DFT results

cubic ZrCuGa (F-43m, #216)
functional: r2SCAN meta-GGA
E_f: -0.45 eV/atom